{"compound": "baddeleyite-type hafnium dioxide", "system": "interstitial B (B_{i}), charge +3, atom: Hf with 7 O at 2.02 to 2.28 Å and 1 B at 2.36 Å, 2.4 Å from the defect", "method": "r²SCAN", "QTAIM atomic charge of Hf in the ground state [e]": 2.61, "Δq_Bader(Hf) relative to the pristine bulk [e]": -0.04}